DFT results

## Na₂BaSiTe₄ (No. 121), in the unit cell of Na₂BaSiSe₄
mBEEF results
calculated E_gap: 1.36 eV

## MgC₂ (No. 136), -0.5% equibiaxial strain in (001)
DFT-LDA results
calculated E_gap: 2.24 eV

## PoTeCl₂ (No. 12)
HSE06+D3(BJ) results
calculated E_gap: 1.12 eV

## SbNO (No. 9)
GGA-PBEsol results
calculated E_gap: 1.26 eV

## β-Si₃N₄ (No. 176), external pressure of 3 GPa
HSE results
calculated E_gap: 5.85 eV
experiment: Si3N4 (amorphous) at ambient pressure: band gap 5.0 eV (stoichiometric)

## CdZn₃Te₄ (No. 6), in the unit cell of MgZn₃Te₄
PBEsol+U results
calculated E_gap: 1.05 eV

## FeSi (No. 221), (001) plane strained biaxially by +3%, remaining dimensions unchanged
HSE results
calculated E_gap: 0.00 eV
experiment: unstrained FeSi (B20 (ε), P213): band gap 0.05 eV

## Al₂CO (No. 166)
PBE0 results
calculated E_gap: 2.48 eV

## BaInGeH (No. 156)
HISS results
calculated E_gap: 1.04 eV

## Au₅Cu₄ (No. 139)
HSE results
remark: doubtful: it relaxed to a cell whose proportions differ from the given one's by over 8%
calculated E_gap: 0.00 eV

## B2 CoAl (Pm-3m), +1.2% shear strain between [110] and [001]
HISS results
calculated E_gap: 0.00 eV
experiment: unstrained CoAl (Pm-3m): band gap 0 eV (metallic, no gap)

## Zr₃N₂ (No. 166)
r²SCAN results
calculated E_gap: 0.00 eV